(110) antifluorite dimagnesium germanide surface, 9.0 Å film by HISS → ionization energy 4.14 eV
Au₆Pd (space group P4/mmm, #123), neutral Pd vacancy (VPd), 28-atom cell, Au-rich by r²SCAN+D3(BJ)-ATM → energy of formation 1.03 eV
GeS₂Sc₄ (space group P2₁/m, #11), Ge-site Pb (PbGe), 1 in 4 by r²SCAN+rVV10 → substitution energy 0.87 eV
Sr2CaNbO6 (space group P21/c), neutral Sr-on-Ca antisite, 40-atom cell, from the pure elements by DFT-PBEsol → energy of formation 0.73 eV
C₂Ge₄SiSn (space group Pm, #6) by DFT-PBEsol → volume per atom 16.4 Å3/atom
La₃Ru₂Zn₉ (space group C2/m, #12), La-site Y (YLa) (17-fold site), 1 in 6 by r²SCAN+D3(BJ) → electronic density of states near the Fermi level (within about 0.4 eV) 0.588 states/eV per atom
Mn₂NRuZn (space group P4/mmm, #123), Zn-site Co (CoZn), 1 in 8 by DFT-PBEsol → electronic density of states near the Fermi level (within about 0.4 eV) 0.721 states/eV per atom, degree of spin polarisation around E_F -4.29 %, total spin magnetic moment of the cell 1.156 μ_B, largest atomic spin magnetic moment 2.154 μ_B
HfN₄TiZr₂ (space group P4mm, #99), Zr-site Mo (MoZr) (site 1 of 2), 1 in 8 by DFT-PBEsol → substitution energy 2.99 eV